We ran B2GP-PLYP-D3(BJ)//ωB97X-D3(BJ) on the gas-phase dissociative electron attachment e⁻ + 4-NCC6H4NH2 → C7H4N⁻ (SMILES N#Cc1cc[c]cc1) + NH2 (parent molecule: 4-aminobenzonitrile) (remark: not checked against measurements) and found that its 0 K thermochemical limit for the reaction is 2.76 eV.

We ran r2SCAN meta-GGA on Al on Re's site in Re2Al (I4/mmm) and found that its relaxation volume V_rel calculated with a supercell of 216 lattice sites is 1.2 Å3, its minimum interatomic distance between the defect atom and Re is 2.61 angstrom and its Q_Bader(Al), defect atom is 1.73 e.

When a C atom (in C3H9Si; bonded to 3 H and Si; one of 3 alike) of reacted SiHMe3 (split into C3H9Si (on O) and H (on Ru)) on Ru(0001)-(2×2) with 0.25 ML of O in hcp sites (adsorption density 0.99 nm⁻²) is calculated with r2SCAN on r2SCAN+rVV10 geometries (remark: other products may be lower), the Bader charge on C in the ground state is -0.81 e.

We ran r2SCAN meta-GGA on a S atom occupying an O lattice site adjacent to a C atom occupying an O lattice site in monoclinic hafnium oxide (charge +4, at a 3-fold site of O, C1 symmetry, local vibrational mode: the highest of 3, mainly a stretch of O-C) (remark: its lab check passed, but had no case like this) and found that its harmonic isotope shift ν(¹³C) − ν(¹²C) for substitution of the defect C atom is -31.4 cm-1 and its ¹⁶O → ¹⁸O isotope shift of the harmonic frequency for an O atom 1.30 Å from the defect C atom is -25.6 cm-1.

When 1L-ZrSe2 on polar 1L-In2S3 (α-In2Se3 type) (1×1 polar layer strained to the 1×1 ZrSe2 lattice, with its polarization and tetrahedrally coordinated side toward the overlayer) is calculated with rev-vdW-DF2 (remark: not checked against measurements), the E_VBM(ZrSe2) − E_VBM(polar layer) is -0.211 eV, the EV − E_vac for ZrSe2 (E_vac taken beneath the polar layer) is -7.217 eV and the ZrSe2 conduction band edge position versus the vacuum level outside the polar layer's bottom surface is -6.815 eV.

We ran RPBE on the bcc W(310) surface vacancy (non-reconstructed surface) (remark: the same calculation in r2SCAN missed its lab check on pure metals' adatoms) and found that its migration energy Em for motion along [001] is 1.95 eV, its overall activation energy of [001]-direction diffusion (formation and migration combined) is 2.18 eV, its migration barrier across [001] is 2.56 eV and its Ea (E_f + Em) for diffusion across [001] is 2.78 eV.

We ran transition-state theory on r2SCAN+rVV10 on MoO2Cl2 adsorbed on a full inhibitor layer of iodoethane (bound by EtI + H* → C2H5* + HI; 4.5 per nm²) on amorphous Al2O3 with 7.2 OH/nm² (1.11 nm² supercell, gas pressure 10 Pa) (remark: not checked against measurements; one patch of a glass that a learned potential made; the slab has a lower form; with estimated vibrations) and found that its log10 θ_mol,eq (fractional, non-reactive) at 400 °C is -6.5.

When diffusion of the Ni vacancy along the (111) twin boundary in MnP-type NiSi is calculated with DFT (PBEsol) (remark: not checked against measurements), the ΔEm ([1-10]) is 1.81 eV, the migration activation energy in-plane, at right angles to [1-10] is 1.81 eV, the migration barrier along the easiest direction, referenced to bulk is -0.21 eV and the migration barrier in the easiest direction minus the bulk's, plus the segregation energy is -0.57 eV.

We ran DFT (PBEsol) on rutile TiO2 with 1 Al for Ti and 1 Ta for Ti in 8 formula units (lowest arrangement found, (110) film at 0% biaxial strain, space group Cm, the ideal rutile cell's axes a ≤ b, single domain at 0 K and fixed strain) (remark: the same calculation in r2SCAN+rVV10 missed its lab check; for one orientation of the dopants; the cell is polar, so this may be a frozen ferroelectric's response; r2SCAN+rVV10 missed a lab check of how strain shifts anatase's soft mode; undoped rutile TiO2 comes out much too soft) and found that its electric-field-induced polarisation at 1 MV/cm along the softer of the two film-normal directions is 14.78 μC/cm² and its ESD (1 MV/cm, field normal to film, softer sense) is 8.18 J/cm³.

We ran DD-PBE0 on r2SCAN geometries on gallium interstitial in amorphous SiBCN with 8% hydrogen (ground-state site in each structural model, averaged over models) (remark: not checked against measurements; the glass is a bond-switching model; the guest binds to a flaw of the glass in some cells) and found that its charge-state transition level (0/1+) referenced to the VBM is 2.52 eV.

We ran transition-state theory on optB88-vdW//r2SCAN+rVV10 on the reaction O-H* + MoCl5 → O-MoCl4* + HCl at a full inhibitor layer of trimethoxy(propyl)silane (bound by Si(nPr)(OMe)3 + H* → SiC5H13O2* + CH4O; 2.8 per nm²) on amorphous SiO2 with 4.1 OH/nm² (1.45 nm² supercell, gas pressure 10 Pa) (remark: not checked against measurements; a higher saddle may lie on the way; one patch of a glass that a learned potential made; the slab has a lower form; with estimated vibrations) and found that its common logarithm of the forward reaction rate coefficient (per second, from the adsorbed state) at 400 °C is -10.1.

We ran rev-vdW-DF2//r2SCAN+rVV10 on atomic hydrogen on an amorphous InGaZnO4 surface with 6.9 OH groups per nm² (0.86/nm² coverage) (remark: not checked against measurements; a self-trapped state could be lower; the gap nearly closes, so it's sensitive to the cell and method; one small patch, and a learned potential made the glass; the surface is metastable, as it has a lower form; a bond of the surface opens) and found that its adsorption energy E_ads (negative = exothermic) is -2.82 eV and its binding energy relative to ½ H2 (negative = more stable than ½ H2) is -0.39 eV.

When the reaction [C6H4N3]* + Mo(CO)6 → [C6H4N3]Mo(CO)5* + CO at a full inhibitor layer of benzotriazole (bound by benzotriazole + NH2* → C6H4N3* + NH3; 3.4 per nm²), less one molecule per cell, on amorphous Si3N4 with 4.3×10¹⁴ cm⁻² NH2 and 4.3×10¹⁴ cm⁻² NH (1.16 nm² of surface per supercell) is calculated with HSE06-D3(BJ)//r2SCAN+rVV10 (remark: not checked against measurements; an unconfirmed saddle; its edge-sharing tetrahedra may be unusually reactive; one patch of a glass that a learned potential made; the slab has a lower form), the transition-state energy relative to the separated reactants is 0.62 eV and the ΔE‡ (from the adsorbed state) is 1.37 eV.

We ran B2GP-PLYP-D3(BJ)//ωB97X-D3(BJ) on the gas-phase dissociation MoO2Me → MoO2 + CH3 (remark: not checked against measurements) and found that its bond dissociation energy at 0 K is 3.02 eV.

When La-doped monoclinic HfO2 (P21/c) with La on 6.25% of cation sites and charge-compensating vacancies on 1.56% of O sites (Hf30La2O63 SQS supercell, one configuration, matched to the polar phase's (111) plane at -3% biaxial strain, own lowest-energy orientation) is calculated with DFT (PBEsol) (remark: not checked against measurements), the mean static dielectric constant at fixed strain is 20.0, the static relative permittivity perpendicular to the film, strain fixed, long axis ~55° and twofold axis ~55° from the normal, normal in its acute angle is 21.7, the direction-averaged optical permittivity is 4.97, the smallest principal component of the clamped static dielectric tensor is 15.0, the second-largest principal static permittivity at constant strain is 20.4 and the highest principal static k value at fixed strain is 24.6.

We ran HSE06 hybrid DFT on an interstitial O atom adjacent to N at a substitutional site in diamond cubic silicon (charge 0, spin 1/2, about C1 symmetry, nucleus: N with 3 Si at 1.79 to 1.85 Å, part of the defect, 3.21 Å from the atom with the most spin) and found that its ¹⁴N Fermi contact hyperfine constant is 22.8 MHz, its axial part b of the ¹⁴N hyperfine interaction (A∥ = a_iso + 2b) is 1.73 MHz, its CQ(¹⁴N) is -2.85 MHz, its η_EFG is 0.42, its Voronoi spin population of the atom is 0.058 electrons and its spin-up minus spin-down s occupation in the atom's PAW sphere is 0.008 electrons.